DFT-HSE06 predicts that Mn_Zr in free-standing monolayer 1T-ZrS₂ (remark: the defect holds the carrier little better than the perfect sheet does; one charge is never the lowest in HSE06 (negative U); such values missed their lab check) has a (0/+1) charge transition level above the VBM of 0.01 eV, a (0/+1) charge transition level below the CBM of 2.04 eV and an absolute (+1/0) transition level (vacuum level = 0) of -7.09 eV.
DFT-r2SCAN gives a substitutional Mn impurity at the Zr site in monoclinic zirconium dioxide (charge-state-specific ground-state geometry) (remark: not checked against measurements) a (-1/0) charge transition level above the VBM of 1.78 eV, a ∂(ε(0/-1) − E_VBM)/∂P of 34 meV/GPa and a pressure derivative of the (0/-1) level depth below the conduction-band minimum of -33 meV/GPa.
DD-r²SCAN predicts that a substitutional P impurity at the Si site in hafnium orthosilicate (I4₁/amd, #141) (total magnetic moment 0 μB for q = +1 and 1 μB for q = 0) (remark: one charge is never the lowest (negative U)) has a (0/+1) charge transition level above the VBM of 7.52 eV and a (0/+1) charge transition level below the CBM of 1.07 eV.
DFT-r2SCAN gives a substitutional B impurity at the Si site neighboring a substitutional B impurity at the Si site in beta-silicon nitride (P6₃/m, #176) (charge-state-specific ground-state geometry) (remark: the pair may not be bound; its two charges lie on unlike sites or axes; not checked against measurements) a (-2/-1) charge transition level above the VBM of 1.37 eV, a ∂(ε(-1/-2) − E_VBM)/∂P of 0 meV/GPa and a pressure derivative of the (-1/-2) level depth below the conduction-band minimum of 15 meV/GPa.
DD-r²SCAN predicts that a Si interstitial in diamond cubic silicon (Fd3̄m, #227) (charge-state-specific ground-state geometry) has a (0/+2) charge transition level above the VBM of 0.64 eV, a ∂(ε(+2/0) − E_VBM)/∂P of 1 meV/GPa and a pressure derivative of the (+2/0) level depth below the conduction-band minimum of -18 meV/GPa.
DFT-r2SCAN gives N on O's site in amorphous InGaZnO4 of low density (5.53 g/cm³) (at an O site originally bonded to Ga at 1.88 Å, Zn at 1.96 Å, Zn at 2.03 Å, Zn at 2.12 Å) (remark: a learned potential made the glass; not checked against measurements, and a related check on crystals missed; one site in one model; includes a lasting rearrangement of the glass) a (-1/+1) charge transition level above the VBM of 0.69 eV.
DD-r²SCAN gives a substitutional Sb impurity at the Si site neighboring H in an interstitial position in zinc-blende SiGe (atomically ordered alloy, net magnetization 0 μB/cell (q = +2), 1 μB/cell (q = +1), metastable structure at q = +1) (remark: one charge is never the lowest (negative U); the pair isn't bound at some charges) a (+1/+2) charge transition level above the VBM of 0.48 eV and a (+1/+2) charge transition level below the CBM of 0.61 eV.
G0W0@r²SCAN + r²SCAN relaxation energies gives W in an interstitial position in HZO (Cmmm, #65) (remark: a lower state may be missing; spin-orbit coupling matters here, and is left out; less sure for a partly filled d or f shell; an unsure finite-size correction; a charge may not be stable; the host's gap may be too narrow; not converged with the cell's size; not checked against measurements) a (+5/+6) charge transition level above the VBM of 2.35 eV.